dititanium carbide (Ti2C) (space group I4_1/amd), B at the C position, 1 out of 8
functional: HSE12s
density of states N(E) averaged over approximately E_F ± 0.4 eV: 0.408 states/eV per atom

divanadium nitride (V2N) (space group P4_2/mnm)
functional: LAK
density of states N(E) averaged over approximately E_F ± 0.4 eV: 0.797 states/eV per atom